Simulation summary

crystal & symmetry & case & functional & remark & result & expt. \\
\hline
tetragonal Ni₂RuW & I4̄m2 & - & HSE03 & - & DOS within ~0.2 eV of E_F 0.529 states/eV per atom; average Fermi velocity 4.449 10⁵ m/s & - \\
(001) orthorhombic Zn₄Ag surface & Immm & film thickness 20.4 Å & r²SCAN & - & calculated E_g 0.00 eV & - \\
cubic ScNaCs₂H₆ & Fm3̄m & - & LDA+SOC & - & orientationally averaged effective hole mass (harmonic average) 0.969 m_e & - \\
(010) orthorhombic Ni₂CoMo₃Si₃ surface & Imm2 & film thickness 4.0 Å & HSE & - & calculated E_g 0.00 eV & - \\
SrPt3Si2 & P63/mmc & neutral O interstitial, 36-atom cell, from the pure elements & MS-PBEl & doubtful: it includes the strain energy of another functional's geometry & E_form -2.70 eV & - \\
orthorhombic Pb₇Se₄Te₃ & Immm & neutral Hᵢ center, 28-atom supercell, elemental reference states & mBEEF & doubtful: it includes the strain energy of another functional's geometry & E_form 1.36 eV & - \\
Fe5NiB6 & Amm2 & neutral Fe vacancy (site 1 of 3), 36-atom cell & HSE & - & DOS within ~0.4 eV of E_F 0.229 states/eV per atom; spin polarization P close to the Fermi level -21.24 %; total spin magnetic moment of the cell 28.09 μB; largest atomic spin magnetic moment 2.372 μB & - \\
Cr2Rh & Fd-3m & - & BLYP & - & DOS within ~0.4 eV of E_F 0.893 states/eV per atom & - \\
In2Te3 & R-3c & - & r²SCAN & - & heat of formation -0.35 eV per atom & In2Te3 (F-43m): formation enthalpy = -0.3974 eV/atom \\
(110) tetragonal Al₂Ga₂InN₅ surface & I4mm & film thickness 6.4 Å & HSE & - & electron affinity (EA) 3.49 eV & - \\
monoclinic Ag₃AuMg & C2/c & Cu(Mg) center, sublattice concentration 1/6 & GGA-PBEsol & - & energy of substitution 1.30 eV & - \\
GdPd4In & F-43m & - & r²SCAN & - & net spin moment 1.18 Bohr magnetons per atom & - \\
(010) monoclinic AlGa₂As₃ surface & Cc & film thickness 3.5 Å & r²SCAN & - & calculated E_g 2.41 eV & - \\
Zr₂O & - & (010) film, ca. 8 Å thick, outermost zirconium exchanged for tin & PBEsol+SOC & - & calculated E_g 0.00 eV & - \\
(100) tetragonal Rh₂HfY₂ surface & P4/mbm & film thickness 13.9 Å & v2-sregTM & - & DOS within ~0.2 eV of E_F 0.998 states/eV per atom & - \\
(100) tetragonal CuZrGeAs surface & P4/nmm & film thickness 7.4 Å & HSE & - & work function Φ 4.60 eV & - \\
(110) tetragonal NiCo₃Fe₃ surface & I4mm & film thickness 3.5 Å & r2SCAN+rVV10 & - & work function Φ 4.56 eV & - \\
Ti2Ag & I4/mmm & Au substituting for Ti, 1 in 18 & r2SCAN+SOC & - & DOS within ~0.4 eV of E_F 0.768 states/eV per atom & - \\
(100) tetragonal CuAgSr surface & I4̄m2 & film thickness 4.3 Å & HSE & - & calculated E_g 0.00 eV & - \\
Co4PtNi & P6/mmm & (11-20) surface, 8.0 Å film & r²SCAN & - & mean nearest-neighbour (NN) spacing 2.373 Å; film thickness (nucleus to nucleus) 6.048 Å; closest atom–atom distance 2.314 Å & - \\
(112̄0) rhombohedral GaMo₂C surface & R3m & film thickness 6.0 Å & r²SCAN & - & surface energy σ 2.39 J/m2 & - \\
trigonal Ag₃CoC₆N₆ & P3̄1m & neutral N(C) center, 32-atom supercell & sX-LDA & - & calculated maximum gap around the Fermi energy 3.155 eV; calculated HOMO-LUMO gap 3.155 eV; total spin magnetic moment of the cell 1 μB; largest atomic spin magnetic moment 1.038 μB & - \\
(100) tetragonal Al₂Ag₂Sr surface & I4/mmm & film thickness 8.7 Å & HISS & - & calculated E_g 0.00 eV & - \\
natisite-type TiNa₂GeO₅ & - & In(Ge) center, sublattice concentration 1/4 & GGA-PBEsol & - & energy of substitution 3.53 eV & - \\
monoclinic Hf₄Se₅Te₃ & Pm & sheet, 1L nanosheet & TM & doubtful: the gap is so narrow that the bands may be crossed or inverted & calculated minimum direct energy gap 0.163 eV & - \\
(101̄0) trigonal Co₃Ru surface & P3̄m1 & film thickness 4.4 Å & r²SCAN & - & net spin moment 1.46 Bohr magnetons per atom & - \\
tetragonal Sn₂In₄Au₃ & I4̄m2 & - & r²SCAN & - & lattice constant a 4.671 Å; unit cell dimension c 19.95 Å; ρ_calc 9.826 g/cc; mean nearest-neighbour (NN) spacing 2.859 Å; closest atom–atom distance 2.856 Å & - \\
Ba4RhO6 & I4/mmm & Sr substituting for Ba (6-fold site), 1 in 12 & GGA-PBEsol & - & energy of substitution -0.14 eV & - \\
CaMg5La4 & P4/mmm & - & r2SCAN+D3(BJ) & - & heat of formation -0.11 eV per atom & - \\
CuSn2GaO4 & C2/m & neutral Cu-on-Sn antisite, 32-atom cell & r²SCAN & - & calculated maximum gap around the Fermi energy 1.096 eV; calculated HOMO-LUMO gap 0.101 eV & - \\
(010) monoclinic Ga₃Co₂La₃ surface & C2/m & film thickness 8.7 Å & GGA-PBEsol & - & surface energy σ 1.42 J/m2 & - \\
monoclinic VHfSe₃Te & Cm & - & MS-PBEl & - & DOS within ~0.2 eV of E_F 0.366 states/eV per atom; spin polarization P close to the Fermi level 58.88 %; largest atomic spin magnetic moment 1.615 μB & - \\